Simulation summary

When interstitial Rh in 4H-SiC (P63mc) (4H polytype, charge +2, spin 1/2, about Cs symmetry, nucleus: Rh with 6 C at 2.16 to 2.32 Å and 5 Si at 2.16 to 2.63 Å, part of the defect and with the most spin) is calculated with HSE (remark: transition-metal guests' couplings missed their lab check; the orbital term is left out, and may be large), the isotropic ¹⁰³Rh hyperfine coupling a is 40.7 MHz and the anisotropic ¹⁰³Rh hyperfine constant b (A∥ = a + 2b) is -18.5 MHz.

When the point defect Rh_Ga in ZnGaInO4 (P2/m, No. 10) (Ga and Zn ordered in rows, charge -1, spin 1/2, about Cs symmetry, nucleus: Rh with 5 O at 2.07 to 2.25 Å, part of the defect and with the most spin) is calculated with r2SCAN on HSE06 geometries (remark: transition-metal guests' couplings missed their lab check; the orbital term is left out, and may be large), the isotropic ¹⁰³Rh hyperfine coupling a is 17.6 MHz and the anisotropic ¹⁰³Rh hyperfine constant b (A∥ = a + 2b) is -19.8 MHz.